Computed values

MACE-MPA-0 (machine-learned potential) run on AlO3Y (No. 74), -2% equibiaxial strain in (001) finished: elastic strain energy = 9.492 meV per atom, mean in-plane stress σ∥ (positive = tensile) = -7.594 GPa